DFT results

r²SCAN+rVV10 run on bare W(110), bis(acetylacetonato)dioxomolybdenum adsorbed, 1.48 nm² cell (remark: a bond of the adsorbed molecule is much longer than in the gas) finished: shortest Mo–W distance between the molecule and the surface (Mo in the molecule, W in the surface) = 2.82 Å